Computed values

Q: What does harmonic transition-state theory on optB88-vdW//rev-vdW-DF2 give for the SiH4(a) + Br(a) → SiH3(a) + HBr(a) step on the Si termination of TiSi(210) (axis lengths b < c < a) (remark: the same calculation in rev-vdW-DF2 missed its lab check on barriers; only an estimate, as no saddle converged)?
A: The 200 °C forward rate constant per site at unit coverages, log10(k/s⁻¹) is -1.4, the 300 °C forward rate constant per site at unit coverages, log10(k/s⁻¹) is 1.4, the 400 °C forward rate constant per site at unit coverages, log10(k/s⁻¹) is 3.3 and the log₁₀(k_−1/s⁻¹), reverse step, per site with θ = 1 for each reacting adsorbate, T = 300 °C is 11.8.

Task: estimate the HSE06 ΔSCF result for a Si atom (bonded to 1 F at 1.66 Å, 1 N at 1.73 Å and 2 Si at 2.33 to 2.37 Å; bonded to the added F; 1.3 Å into the Si from the interface) at a regular Si-Si bond with added 2 F (charge 0; 1.3 Å into the Si from the interface) in a stack of model of the nitrided Si(001)–SiO2 interface (remark: atoms' shifts narrowly missed their lab check; one small model of the interface; the frozen core made Si's shifts 12% too large in test molecules).
Answer: ΔBE(Si 2p) vs. the interior mean of defect-free Si 1.89 eV

Task: estimate the rev-vdW-DF2 result for Ni2Si(100) (δ phase, Ni termination) with F on one top-plane Ni site (axes b < a < c, F relaxes off the site) (remark: this method missed its lab check on pure metals; the clean slab may be magnetic).
Answer: substitutional defect formation energy E_f (F source: gaseous HF − ½ H2, Ni sink: ferromagnetic solid Ni) -0.78 eV

Task: estimate the r2SCAN+rVV10 result for one He atom in amorphous Al2O3 network (at one cell's lowest site, centred 2.34 Å from the nearest atom of the undisturbed glass, closest contact He to Al 2.36 Å, at rest) (remark: a learned potential made the glass).
Answer: rigid-host harmonic ω_max of the guest 420 cm⁻¹, rigid-host harmonic frequency ω of guest mode 2 (in descending order of frequency) 280 cm⁻¹ and 3rd highest harmonic normal-mode frequency of the gas species with the glass network fixed 180 cm⁻¹

Q: What does transition-state theory on PBEsol give for a lone Ru adatom on an Ag-doped Ru(0001) surface (1/4 of top-layer sites substituted) (remark: not checked against measurements; the added element's arrangement is assumed; the prefactor is assumed, and may be tenfold off)?
A: The rate constant kex(25 °C) per path for exchange with a surface atom is 2.4e-25 s⁻¹, the rate constant kex(100 °C) per path for exchange with a surface atom is 7.7e-18 s⁻¹, the rate constant kex(250 °C) per path for exchange with a surface atom is 2.7e-09 s⁻¹ and the rate constant kex(400 °C) per path for exchange with a surface atom is 0.00015 s⁻¹.

Q: What does HSE06 on r2SCAN+rVV10 geometries give for B3-type Al0.75Sc0.25N:Si with cation-site occupancies of 18.8% Si and 6.25% compensating vacancies (stress-free, one quasi-random Al24Sc12Si9N48 cell) (remark: not checked against measurements)?
A: The valence band offset relative to the wurtzite phase (anion-aligned) is 0.21 eV and the conduction band minimum relative to that of the wurtzite phase, anion-aligned is -0.53 eV.

Task: estimate the r2SCAN+rVV10 result for O2 on unpassivated, bare Pt(111) (coverage 0.94 per nm², intact) (remark: the program warned about an electronic state).
Answer: Bader net charge on the adsorbed molecule or its fragments -0.69 e, work function change upon adsorption 0.13 eV and modulus of the adsorbate's Hirshfeld-projected spin magnetic moment 0.00 Bohr magnetons

Task: estimate the HSE06 on r2SCAN geometries result for the shifted (110) APB in cadmium sulphide (CdS) (#216) (after sliding sideways from the ideal structure) (remark: not checked against measurements).
Answer: fault energy per unit area 335 mJ/m²

Task: estimate the scalar-relativistic r2SCAN result for a pair of neutral Ge and Cs atoms in vacuum (lowest electronic state found, classical scattering by the repulsive part of the potential, Ge striking Cs at rest, by laboratory energy) (remark: not checked against measurements).
Answer: nuclear stopping cross section per target atom at a projectile energy of 155 eV 362 eV Å², nuclear stopping cross section per target atom at a projectile energy of 464 eV 661 eV Å², nuclear stopping cross section per target atom at a projectile energy of 1546 eV 1210 eV Å² and nuclear stopping cross section per target atom at a projectile energy of 4639 eV 1900 eV Å²

Task: estimate the r2SCAN meta-GGA result for an unsupported 0.64-nm-thick nanosheet with (100) faces, made of titanium mononitride (TiN) (#225) (3 atomic layers, with 5.6 F atoms/nm² adsorbed in an ordered layer on the top face, 300 K, current along [011]) (remark: not checked against measurements).
Answer: ballistic-limit G/W (chemical potential shift Δμ = -0.2 eV) 7.46 G₀/nm, ballistic-limit G/W (chemical potential shift Δμ = -0.1 eV) 7.34 G₀/nm, ballistic-limit G/W (chemical potential shift Δμ = +0.1 eV) 7.62 G₀/nm and ballistic-limit G/W (chemical potential shift Δμ = +0.2 eV) 8.90 G₀/nm

Task: estimate the r2SCAN meta-GGA result for an O atom (bonded to 1 Ga and 3 Zn; to 1 In, 1 Ga and 2 Zn without the defect; 3.82 Å from the defect) at interstitial H (charge +1; as a hydroxyl; nearest metals Ga at 2.5 Å, Zn at 2.7 Å, In at 2.8 Å, Ga at 3.4 Å and Ga at 3.4 Å) in In-Ga-Zn oxide (amorphous, 1:3:2 metal atomic ratio) (remark: not checked against measurements; a learned potential made the glass; without the cell's charged background, about 0.2 eV higher per unit of positive charge; with the core hole its sign may differ).
Answer: initial-state oxygen 1s core-electron binding energy minus its mean value in the film without defects 0.13 eV and initial-state O 1s core-level binding energy shift relative to the same atom in the defect-free structure 0.34 eV

Task: estimate the DFT-LDA result for polar orthorhombic (Pca21) Hf0.5Zr0.5O2 with Ga on 12.5% of the cation sites and Nb on 12.5% of the cation sites (stress-free, one quasi-random Hf12Zr12Ga4Nb4O64 cell, lowest unconstrained path found for polarization reversal in 32 formula units) (remark: not checked against measurements; the saddle is unconfirmed).
Answer: energy barrier to polarisation reversal, ΔEb 9.5 meV per formula unit